Computed values

formula  symmetry  method  mean distance from the Mo site to its 14 nearest neighbours [Å]
TiMoNb3Ru5  Pm, #6  DFT (PBE)  2.877